DFT results

the silicon impurity in the Σ = 5 (001) twist grain boundary of bcc molybdenum (substituting for Mo, 2.01 solute atoms per nm²) was studied in r2SCAN + Landauer transport (remark: this method missed its lab check on pure metals' clean boundaries; may not be converged), where its specific resistance added to the clean boundary's equals -0.030 fΩ m², its specific resistance equals 1.09 fΩ m², its mean electron reflection probability equals 57.3 % and its Landauer conductance per area equals 0.5266 ×10¹⁵ S/m².